PBE0 run on SnPb8Ge7F48 (No. 2) finished: ΔHf = -2.58 eV per atom
r2SCAN run on Nb2TiC2 (No. 166) finished: incompressibility = 236 GPa
r2SCAN run on Ag4Li5 (No. 139) finished: elongation of the equilibrium morphology = 1.13, equilibrium morphology flatness = 1, largest {hkl} Wulff area fraction = 23 %, Wulff-shape surface energy Σγ_hkl A_hkl/ΣA_hkl = 0.706 J/m^2, formation energy E_f of 5 nm NPs = -0.061 eV per atom, Wadell sphericity of the Wulff polyhedron = 0.96
r2SCAN run on Mn2Zr (No. 194), (10-10)-oriented surface finished: surface energy σ = 1.83 J/m^2
HSE06 run on PbSr6O8 (No. 225) finished: ΔHf = -2.42 eV per atom
r2SCAN run on MnNi2Ge (No. 139) finished: incompressibility = 166 GPa
r²SCAN+rVV10 run on Ag3La2NaTe8 (No. 99) finished: ΔHf = -0.85 eV per atom
r²SCAN+rVV10 run on CuSr2N2 (No. 139) finished: average volume per atom = 18.0 Å3/atom
HSE06 run on VBO4 (No. 82) finished: average volume per atom = 14.6 Å3/atom
r2SCAN run on K2NiF4-type HfSr2O4 finished: ΔHf = -3.43 eV per atom
revTPSS run on Al2Fe21B6 (No. 225) (remark: the magnetic order is undecided) finished: net magnetic moment μ = 1.45 Bohr magnetons per atom
HSE06 run on PdSm4O7 (No. 2) (remark: 4f levels left out) finished: calculated band gap Eg = 2.79 eV
r²SCAN+rVV10 run on SnHf2Sc (No. 63) finished: elongation of the equilibrium morphology = 1.01, equilibrium morphology flatness = 1.68, largest {hkl} Wulff area fraction = 42.7 %, Wulff-shape surface energy Σγ_hkl A_hkl/ΣA_hkl = 1.49 J/m^2, formation energy E_f of 5 nm NPs = -0.161 eV per atom, Wadell sphericity of the Wulff polyhedron = 0.87
r²SCAN+rVV10 run on Sn2LiSe3 (No. 71), (105)-oriented surface finished: surface energy σ = 0.40 J/m^2
r2SCAN run on Y2ZrO5 (P21/c) finished: incompressibility = 162 GPa
r²SCAN+rVV10 run on beta-brass (ZnCu) (No. 221) finished: density = 8.72 g/cm3, formation energy with respect to competing phases = 2 meV atom⁻¹, E_coh = 3.02 eV per atom, Fermi-level density of states = 0.23 per eV per atom [observed: density 8.32 g/cm³ (zhanghengite, calculated from X-ray cell)]
r2SCAN run on Ti6BN3 (No. 11), (10-3)-oriented surface finished: work function Φ = 3.85 eV
r2SCAN run on Be4MoHf (No. 216) finished: rigidity modulus = 106 GPa, elastic modulus (E) = 260 GPa
r2SCAN run on CaCu5-type Fe5Y finished: largest atomic magnetic moment = 2.77 μB, magnetization = 1.58 T, abs(P(EF)) = 65 %, energetic preference for ferromagnetism over the lowest-lying alternative ordering = 163 meV per magnetic atom
r²SCAN+rVV10 run on Ga4GeSb2Se (No. 121), (102)-oriented surface finished: ionization potential = 4.92 eV
r2SCAN run on CaCu6Ge2 (P4/mmm) finished: rigidity modulus = 45 GPa, elastic modulus (E) = 119 GPa
r2SCAN run on Ni6ScGe4 (No. 166), (11-26)-oriented surface finished: surface energy σ = 1.37 J/m^2
r2SCAN run on MgAl2Si2 (P-3m1) finished: net magnetic moment μ = 0.00 Bohr magnetons per atom
HSE06 run on antimony triazide (Sb(N3)3) (No. 148) finished: calculated band gap Eg = 3.66 eV
LDA run on Sc3HfSi8 (Pmm2), (110) surface finished: surface energy σ = 1.74 J/m^2
r2SCAN run on RuIr7 (Fm-3m), (111) surface finished: surface energy σ = 2.59 J/m^2
r2SCAN run on Sn12Au4Ba (No. 204), (100)-oriented surface finished: surface energy σ = 0.68 J/m^2
r2SCAN run on Y2TiN3 (Immm) finished: average volume per atom = 12.8 Å3/atom
r²SCAN+rVV10 run on Li2ZnSiTe4 (I-42m) finished: density = 4.52 g/cm3, formation energy with respect to competing phases = 29 meV atom⁻¹, E_coh = 3.06 eV per atom
r2SCAN run on dimolybdenum nitride (Mo2N) (No. 194), (10-10)-oriented surface finished: surface energy σ = 2.87 J/m^2
r2SCAN run on dolomite-type SrSnB2O6 finished: ΔHf = -2.62 eV per atom
r2SCAN run on PbBiNi2O6 (R3) finished: density = 8.85 g/cm3, formation energy with respect to competing phases = 57 meV atom⁻¹, E_coh = 4.23 eV per atom, Fermi-level density of states = 0.26 per eV per atom